HISS gives Nᵢ–Ti_{Hf} in m-hafnium oxide (spin magnetic moments of 1 and 0 μB in charge states +2 and +1, respectively) (remark: a lower electronic state was found; such values missed their lab check) a vertical emission energy if radiative (electron capture at charge +2) of 1.61 eV and a vertical photoionization energy (electron release from charge +1) of 6.08 eV. DFT (r2SCAN) predicts that v_{Ga}–Si_{Ga} in gallium nitride (spin magnetic moments of 1 and 2 μB in charge states +1 and 0, respectively) (remark: the spin is unsure; may be a broken-symmetry spin state; such energies were too low in their lab check) has a vertical emission energy if radiative (electron capture at charge +1) of 1.65 eV, a vertical photoionization energy (electron release from charge 0) of 2.34 eV and a vertical photoionization energy (hole release from charge +1) of 0.71 eV. DD-r²SCAN gives Sb_{Hf} in HZO (space group Pc) (spin magnetic moments of 1 and 0 μB in charge states 0 and -1, respectively) (remark: one charge is never the lowest (negative U); such values missed their lab check) a vertical emission energy if radiative (electron capture at charge 0) of 1.74 eV and a vertical photoionization energy (electron release from charge -1) of 4.19 eV. DFT (r2SCAN) predicts that v_{In}–Sn_{Ga} in IGZO (space group P2/m) (ordered cation arrangement, at the In site with 6 O nearest neighbours, mean distance 2.19 Å, net magnetization 2 μB in charge state 0 and 1 μB in charge state -1) (remark: one charge is never the lowest (negative U); the same atoms are lower as another defect; such energies were too low in their lab check) has a vertical emission energy if radiative (electron capture at charge 0) of 1.17 eV and a vertical photoionization energy (hole release from charge 0) of 0.62 eV. DD-r²SCAN predicts that Zn_{Si}–Sb_{Si} in silicon (spin magnetic moments of 1 and 0 μB in charge states 0 and -1, respectively) (remark: such values missed their lab check) has a vertical emission energy if radiative (electron capture at charge 0) of 0.73 eV, a vertical photoionization energy (electron release from charge -1) of 0.92 eV, a vertical emission energy if radiative (hole capture at charge -1) of 0.23 eV and a vertical photoionization energy (hole release from charge 0) of 0.42 eV. hybrid DFT (HSE06) gives Ag_{In} in indium phosphide (spin magnetic moments of 2 and 1 μB in charge states 0 and -1, respectively) (remark: such energies were too low in their lab check) a vertical emission energy if radiative (electron capture at charge 0) of 0.89 eV, a vertical photoionization energy (electron release from charge -1) of 1.12 eV, a vertical emission energy if radiative (hole capture at charge -1) of 0.23 eV and a vertical photoionization energy (hole release from charge 0) of 0.46 eV. DFT (r2SCAN) predicts that Hᵢ–Si_{C} in 4H-silicon carbide (space group P6₃mc) (C site with quasi-cubic stacking, spin magnetic moments of 0 μB in the +1 charge state and 1 μB in the 0 charge state, with the 0 state in a metastable atomic configuration) (remark: one charge is never the lowest (negative U); such energies were too low in their lab check) has a vertical emission energy if radiative (electron capture at charge +1) of 0.28 eV, a vertical photoionization energy (electron release from charge 0) of 1.47 eV, a vertical emission energy if radiative (hole capture at charge 0) of 1.13 eV and a vertical photoionization energy (hole release from charge +1) of 2.32 eV. DFT (r2SCAN) gives v_{Ga}–Ca_{Ga} in monoclinic gallium oxide (Ga sites with 4 O ligands, mean bond length 1.84 Å, and 4 O ligands, mean bond length 1.84 Å, net spin moment 4 μB when the charge is +2 and 3 μB when it is +1, metastable geometry at charge +1) (remark: it has rearranged away from the named sites; one charge is never the lowest (negative U); the same atoms are lower as another defect; the spin is unsure; one charge would lose its carrier to a band; such energies were too low in their lab check) a vertical emission energy if radiative (electron capture at charge +2) of 2.26 eV. DFT (r2SCAN) gives Mn on Zr's site in monoclinic ZrO2 (space group P21/c) (net spin 4 μB at charge -1 and 5 μB at charge -2) (remark: the host also self-traps holes; such energies were too low in their lab check) a vertical emission energy if radiative (hole capture at charge -2) of 1.16 eV and a vertical photoionization energy (hole release from charge -1) of 3.75 eV. hybrid DFT (HSE06) gives Ir_{Ti} in rutile (titanium dioxide) (spin magnetic moments of 1 and 0 μB in charge states 0 and -1, respectively) (remark: depends on the cell's size; such energies were too low in their lab check) a vertical emission energy if radiative (electron capture at charge 0) of 0.87 eV and a vertical photoionization energy (electron release from charge -1) of 2.21 eV. DD-r²SCAN predicts that Cd_{Ge} in rutile germanium dioxide (spin magnetic moments of 2 and 1 μB in charge states 0 and -1, respectively) (remark: such values missed their lab check) has a vertical emission energy if radiative (electron capture at charge 0) of 3.03 eV, a vertical photoionization energy (electron release from charge -1) of 4.50 eV, a vertical emission energy if radiative (hole capture at charge -1) of 0.50 eV and a vertical photoionization energy (hole release from charge 0) of 1.97 eV.